Computed values

Compound; Space group; System; Functional; Surface energy σ [J m-2]
tetragonal AgBa₄F₄LiNa₂Te₄; P4̄m2; (1 0 2) face; r2SCAN+rVV10; 0.59
scheelite-type rubidium perrhenate; -; (0 0 1) face; r2SCAN+rVV10; 0.27